Calculated properties

With RPBE ΔSCF on r2SCAN+rVV10 geometries, we obtain for a Cl atom (bonded to Mo, and to Ti of the surface; one of 4 alike) of intact adsorbed MoCl5 on bare C54-TiSi2(001) (coverage 0.64 per nm²) (remark: not checked against measurements; the thin slab distorts; the surface is metastable, as it has a lower form; at best metastable, as a reacted form is lower) a core-level Cl 2p3/2 binding-energy shift (relative to Cl bonded to H in gaseous HCl, after adding the adsorbate-free surface's work function) of -5.17 eV.

Calculations on the reaction O-H* + ZrCp(NMe2)3 → O-Zr(C5H5)(NMe2)2* + HNMe2 (first ligand exchange) on hydroxylated HfO2 (monoclinic) (-111), 2.3 terminal + 2.3 bridging OH/nm^2 (A = 1.31 nm² per surface cell) with ωB97M-V//r2SCAN+rVV10 (remark: r2SCAN+rVV10 missed its lab check on barriers; no saddle was found; the barrier from the intact adsorbed state is unknown; the path ends above the lowest product, and the step's own rise may be far lower) yield an overall barrier (largest rise from any state to a later one, desorption included) of 0.93 eV.

With PBEsol on HSE06 geometries, we obtain for sulfur substituting for oxygen in monoclinic Ga2O3 (charge +3, spin 1/2, on the O site with 3 Ga at a mean 1.91 Å, about C1 symmetry, nucleus: O with 3 Ga at 1.80 to 1.95 Å, 2.96 Å from the atom with the most spin) (remark: this charge is never the stable one) an isotropic ¹⁷O hyperfine coupling a of -5.15 MHz, an axial ¹⁷O hyperfine coupling b (A∥ = a + 2b) of -7.65 MHz, a quadrupole coupling eQVzz/h of ¹⁷O of 6.25 MHz and a net spin on the atom (in its Voronoi cell) of 0.047 electrons.

With r2SCAN, we obtain for Al on La's site next to interstitial O in hexagonal La2O3 (P-3m1) (charge -2, atom: O with 6 La at 2.44 to 2.76 Å and 8 O at 2.62 to 3.12 Å, part of the defect) a Bader charge of O (ground state) of -1.34 e.

Calculations on MgZnO2 (Pmc21) with 6.25% of the Mg sites occupied by Sb (1.3×10²¹ cm⁻³) (long-range-ordered alloy, q = 0 dopant with periodic images, r2SCAN lattice of the undoped host, site point group m, no SOC) with r2SCAN (remark: not checked against measurements; another form is close in energy, and other methods may prefer it) yield a Fermi level above the conduction band edge (undoped host with as many electrons in jellium) of 1.101 eV.

Calculations on iridium substituting for zirconium in monoclinic ZrO2 (P21/c) (spin-polarized, total moment 0 μB at charge state -1 and 1 μB at charge state -2) with r2SCAN (remark: one charge is never the lowest (negative U)) yield a mass-weighted displacement ΔQ between the charge states (-1/-2) of 15.96 amu^½ Å and a largest displacement of an atom between the charge states (-1/-2) of 1.08 Å.

With r2SCAN+rVV10//rev-vdW-DF2, we obtain for RhCl(CO)2 adsorbed on Rh(211) precovered with 11.2 H per nm² (1.07 nm² cell) (remark: the same calculation in rev-vdW-DF2 missed its lab check on clean surfaces; the slab's lower magnetic state isn't used) an adsorption energy (negative if bound) of -4.23 eV.

With PBEsol, we obtain for randomly distributed Ti_Zr substitutional defects in cubic ZrN (zirconium nitride) (Fm-3m) (2.9 defects per 100 lattice sites, i.e. 6% of the Zr sublattice) a density of states at the Fermi level of 0.34 states/(eV atom).

With r2SCAN, we obtain for an In atom (neighbours O at 2.03, 2.06, 2.10 and 2.13 Å; nearest metal Zn at 2.96 Å; 4.64 Å from the defect) at an O vacancy holding one H (charge 0; as H on metal; the missing O was bonded to 1 Ga and 3 Zn; nearest metals Zn at 1.6 Å, Ga at 1.8 Å, Zn at 2.2 Å, Zn at 2.7 Å and Zn at 3.5 Å) in amorphous mixed oxide of indium, gallium and zinc in the atomic proportions 1:3:6 (remark: not checked against measurements; a learned potential made the glass; this method's Ga and In couplings were 30 to 70% too small in two measured radicals; the isotropic part lacks core polarization; this form is never the stable one in HSE06) an isotropic ¹¹⁵In hyperfine coupling of 213 MHz, a principal ¹¹⁵In hyperfine value (smallest in size) of 210 MHz, a principal ¹¹⁵In hyperfine value (middle in size) of 210 MHz and a principal ¹¹⁵In hyperfine value (largest in size) of 220 MHz.

With r2SCAN on HSE06 geometries, we obtain for mercury substituting for tin in rutile SnO2 (P42/mnm) (charge 0, spin 1, about D2h symmetry, nucleus: Sn with 6 O at 2.04 to 2.07 Å, 3.75 Å from the atom with the most spin, mean of 4 alike) (remark: the isotropic part lacks core polarization) an isotropic ¹¹⁹Sn hyperfine coupling a of 27.7 MHz and an axial ¹¹⁹Sn hyperfine coupling b (A∥ = a + 2b) of -2.15 MHz.

Calculations on near-interfacial V_O (F added) in HfO2/Si(001) (located 1.1 Å into the amorphous HfO2 film from interface 1, the upper (001) silicon surface) with HSE06 (remark: one site in one model) yield a net spin moment (charge state -1) of 0.00 μB, a length of the F atom's shortest bond, to Hf (charge state -1) of 2.089 Å and an intrinsic atomic orbital (IAO) charge of the F atom (charge state -1) of -0.50 e.

Calculations on [ScCl(H2O)5]²⁺(aq) (singlet with an octahedral ligand arrangement) with B3LYP-D4/C-PCM with no outer waters yield a O-H bond length of the most positive H of 0.971 Å, a zero-point energy of 316.5 kJ/mol and a coordination number of Sc of 6.